structurally distorted (100)-oriented cubic TaN with a bare surface, N atom (bonded to Ta of the surface) of adsorbed atomic N, coverage 0.65 per nm² by PBEsol ΔSCF on r2SCAN+rVV10 geometries (remark: not checked against measurements; the thin slab distorts; the surface is metastable, as it has a lower form; the slab is probably too thin, so it may be 0.4 eV off; a bond of the surface opens) → EB(N 1s) + Φ(adsorbate-free surface) − EB(N 1s of N bonded to 3 H in gas-phase NH3) -7.01 eV
C on Ga's site with added H near the interface of Si3N4 on the polar faces of GaN, 5.7 Å into the GaN from interface 1, the Ga face, (0001), of GaN against Si3N4 by HISS (remark: one site in one model; the passivant doesn't stay bonded at the defect; the same calculation in HSE06 missed its lab check) → defect transition level (+2/0) above EV of GaN 2.67 eV
indium aluminum phosphide InAl3P4 in P-43m, hafnium on the indium site, an ordered alloy, in the growth that favours it most, with chemical potentials relative to the elements of -2.12 eV for Hf and 0 eV for In by r2SCAN with HSE06 band edges (remark: not checked against measurements) → charge-state +1 formation energy (EF at the VB maximum) 0.75 eV, charge-state -1 formation energy (EF at the VB maximum) 5.44 eV, formation energy with the Fermi level at midgap 1.95 eV
aqueous oxidation of the Si-Ge bond of SiH2-Ge on an edge of a ten-atom cage cut from silicon and capped with H, as on a (100) face, with Si elsewhere (a cluster model of SiGe) by HO2⁻, 3 further explicit waters, etchant at 1 mol/L, multistep oxidation by PBE0-D3(BJ)/SMD//B3LYP-D4 (remark: this method missed its lab check; ωB97M-V's barriers for Ge and SiGe are far above those from measured etch rates) → ΔG‡ at 25 °C (maximum rise in G from the reactants or any prior minimum) 47.0 kJ/mol, log10 of the per-bond transition state theory rate in s⁻¹ at 25 °C in 1 M etchant 4.6
a bilayer of PtSSe (Se-Pt-S from the bottom) on ZrS2 in AbC AcB stacking, sites lettered from the bottom, anions in capitals, strained to a common lattice by LDA (remark: not checked against measurements) → VBM relative to the vacuum level above -6.519 eV, E_CBM − E_vac (top side) -6.203 eV
amorphous SiO2 with 4.1 OH/nm², band of the C-C stretch of CH2 bonded to C and Si (mixed with the C-C stretch of CH3 bonded to C; rock of CH3 bonded to C; one mode per cell) at the reacting site after the step O-H* + Si(nPr)(OMe)3 → O-Si(nPr)(OMe)2* + MeOH, 1.5 nm² cell by PBEsol (remark: one small patch, and a learned potential made the glass; another conformer than in r2SCAN+rVV10; the product may have lower forms) → avg. bond length (stretching bonds) 1.532 Å
aluminum antimonide (AlSb), iridium on the aluminum site by r2SCAN+rVV10 with HSE06 band edges (remark: a charge may not be stable) → highest stable charge state 2 e
β-Si3N4(0001) surface terminated with 6.0 NH2 and 6.0 NH per nm², band of the twist of NH2 bonded to Ru and Si (mixed with the rock of CH3 bonded to C; 2 modes per cell) at the reacting site after the step Ru(dmbd)(CO)3 → Ru(dmbd)(CO)2* + CO (dmbd = 2,3-dimethylbutadiene), 1.5 nm² cell by r2SCAN+rVV10 (remark: the product may have lower forms) → relative contribution of the named vibration to the band 29 %